DFT results

Calculations on a dilute Zr impurity in orthorhombic HfTi$_{2}$N$_{4}$ (hafnium titanium nitride) (space group Cmcm, No. 63) with r²SCAN yield a heat of solution of Zr on Ti's site of -3.73 eV, a heat of solution of Zr on Ti's site at saturation of 0.52 eV and a change of volume by one atom of Zr on Ti's site of 6.9 Å³.